First-principles data

Within HSE06-D3(BJ)//r²SCAN+rVV10, the reaction O-Ge(OEt)3* + Sb(SiMe3)3 → O-Ge(OEt)2(Sb(SiMe3)2)* + SiMe3(OEt) (ligand swap with a co-reactant; following O-H* + Ge(OEt)4 → O-Ge(OEt)3* + EtOH; the grafted Ge is bonded to one O of the surface) on low-cristobalite SiO2(101) with 4.9 single silanol groups per square nanometre (1.63 nm² cell) (remark: not checked against measurements) is found to have an adsorption energy before reaction (negative if bound) of -0.91 eV, an energy of reaction between isolated reactants and isolated products of -1.07 eV, a ΔE_rxn from the separated reactants to the separated products, at the most favourable site found of -1.37 eV, an energy of reaction from isolated reactants to adsorbed products, before any product desorbs of -1.98 eV and a desorption energy of the gas-phase product of 0.91 eV.